First-principles data

PET-OMATPES scaled to r²SCAN, in a cluster expansion on structures that the potential relaxed and DFT didn't run on half-Heusler ZrNiSn (F-43m), pair: Sn Zr (remark: or higher) finished: disordering temperature by a learned potential's cluster expansion, scaled to DFT = 4000 K, temperature of full disorder by a learned potential's cluster expansion, scaled to DFT = 4000 K
PET-MAD scaled to r²SCAN, in a cluster expansion on structures that the potential relaxed and DFT didn't run on V-phase Sc2AlSi2, pair: Al Si (remark: or higher) finished: disordering temperature by a learned potential's cluster expansion, scaled to DFT = 4000 K, temperature of full disorder by a learned potential's cluster expansion, scaled to DFT = 4000 K